Calculated properties

formula & symmetry & theory & remark & highest optical phonon frequency at Γ [1/cm] \\
\hline
BaSrAuN & #63 & r²SCAN+rVV10 & without LO-TO splitting & 393 \\
BaCrSi4O10 & P4/ncc & r²SCAN+U & without LO-TO splitting & 1281 \\
CsCuF4 & #140 & DFT-r2SCAN & has imaginary modes; without LO-TO splitting & 675 \\
Ca4O3F2 & C2/m & DFT-r2SCAN & without LO-TO splitting & 475 \\
FeSb2F8 & #2 & r²SCAN+U+rVV10 & without LO-TO splitting & 549 \\
Ga2Te5 & #12 & r²SCAN+rVV10 & without LO-TO splitting & 250 \\
ZnInMoF6 & #149 & r²SCAN+U & without LO-TO splitting & 490 \\
Y3ScO6 & #148 & DFT-r2SCAN & without LO-TO splitting & 636 \\
ordered ZnSe0.5S0.5 & #160 & DFT-r2SCAN & without LO-TO splitting & 301 \\
YScWO6 & P-31c & DFT-r2SCAN & without LO-TO splitting & 811 \\
NiHf2S4 & Cm & DFT-r2SCAN & without LO-TO splitting & 382 \\
ZnO & #186 & DFT-r2SCAN & without LO-TO splitting & 563 \\
Na3WO4F & #62 & DFT-r2SCAN & without LO-TO splitting & 956 \\
OsSbS & #14 & DFT-r2SCAN & without LO-TO splitting & 430 \\
ZnSeF & C2 & DFT-r2SCAN & without LO-TO splitting & 501 \\
monoclinic UMo5O16 & - & r²SCAN+U & without LO-TO splitting & 913 \\